Computed values

compound  space group  case  functional  remark  result
Mo(CO)5 + Si2H6 → Mo(SiH3)2(CO)5 (gas phase, oxidative addition)  -  -  ωB97X-D3(BJ)  the bond is only partly broken in the product  Si···Si separation in the product (cleaved bond) 2.72 angstrom; Mayer BO of the ruptured Si-Si bond at the product geometry 0.35; new Mo–Si bond length in the product 2.60 angstrom; Mo-Si Mayer BO (bond formed, product) 0.63; Hirshfeld charge on Mo in the product 0.16 e
reaction InHBr(g) → InBr(g) + H(g)  -  -  r²SCAN-D4//ωB97X-D3(BJ)  not checked against measurements  bond dissociation energy D_0 0.95 eV
otherwise H-covered Si(001)-2×1  -  reaction SiH4(g) → SiH3* + H* (dissociative adsorption; SiH3 goes to the Ge atom and H to the Si atom) at the two atoms of one dimer (bare Si and bare Ge), 2.36 nm² cell  HSE06-D3(BJ)//r²SCAN+rVV10  not checked against measurements  adsorption energy of the reactant before it reacts (negative values mean binding) -0.45 eV; E(product) − E(separated reactants) -2.22 eV
zinc-blende SiC  -  Fe substitutional on Si (FeSi), charge -1, 5 unpaired electrons  r2SCAN meta-GGA  -  diagonal element of the isotropic on-site force-constant matrix of Fe 17.5 eV/Å²
one Ta atom on an unsupported 1H-MoS2 monolayer in which a single Mo is replaced with Re  -  -  rev-vdW-DF2 on r²SCAN+rVV10 geometries  the same calculation in r2SCAN+rVV10 missed its lab check  E_TS − E_free atom for penetration through the sheet -3.16 eV; energy relative to an adatom on the pristine sheet at the transition state for passing through 0.00 eV
adsorbed nickel cluster of 2 atoms on single-layer MoSe2  -  unreacted with the surface  HSE06+D3(BJ)//r²SCAN+rVV10  the same calculation in r2SCAN+rVV10 missed its lab check; rests on an intact structure that is metastable against reacting with the surface  energy of the heaped or upright form less the flat-lying form 0.32 eV
La2O3  P-3m1  A-type structure, in tension along [10-10], other stresses relaxed  r2SCAN meta-GGA  -  lateral strain in the [-12-10] direction at 26.2% elongation -7.3 %; lateral strain in the [-12-10] direction at 27.5% elongation -6.3 %
gaseous [Ca(OtBu)2]2  -  -  PBE0-D3(BJ)  -  r_min(Ca–O), centre to ligand 2.040 angstrom; upper end of the range of central Ca to ligand O distances 2.341 angstrom; intrinsic atomic orbital charge on the central Ca 1.80 e; Bader partial charge on the Ca centre 1.61 e; M···M distance (M = central atom) 2.986 angstrom
bare TiN(100)  -  reaction Ru(EtCp)(dmpd) → Ru(dmpd)* + EtCp* (Ru(EtCp)(dmpd) = (2,4-dimethylpentadienyl)(ethylcyclopentadienyl)ruthenium) at a full inhibitor layer of trimethoxy(propyl)silane (bound by Si(nPr)(OMe)3 → SiC5H13O2* + CH3O*; 1.7 per nm²), 1.78 nm² cell  rev-vdW-DF2//r²SCAN+rVV10  not checked against measurements; a product has no bond to the surface, and might desorb; a spectator ligand has slipped on or left its metal  energy of the adsorbed products relative to the separated reactants 1.43 eV
amorphous SiO2 with 4.1 OH per nm²  -  reaction O-[C5H13O2Si]* + Hf(NMe2)4 → O-Hf(NMe2)3* + [C5H13O2Si]NMe2 (Hf(NMe2)4 = tetrakis(dimethylamido)hafnium) at a full inhibitor layer of trimethoxy(propyl)silane (bound by Si(nPr)(OMe)3 + H* → SiC5H13O2* + CH4O; 2.8 per nm²), less one molecule per cell,, 1.45 nm² cell, gas at 10 Pa  transition-state theory on r²SCAN+rVV10  not checked against measurements; an unconfirmed saddle; one patch of a glass that a learned potential made; the slab has a lower form; with estimated vibrations  log₁₀ of the Arrhenius prefactor for the surface reaction starting from the adsorbed state, in s⁻¹, at 250 °C 10.9; log10 of the rate constant from the adsorbed state in s⁻¹ at 250 °C -8.9
dissociative electron attachment to gas-phase MoSCl3 yielding MoSCl2⁻ + Cl  -  -  ωB97M-V//ωB97X-D3(BJ)  not checked against measurements  E_th (thermochemical, 0 K) 0.71 eV
gas-phase reaction SiH3OH → SiH2OH + H  -  -  RPBE//PBE0-D3(BJ)  not checked against measurements  ΔH_298K of reaction 353.0 kJ mol⁻¹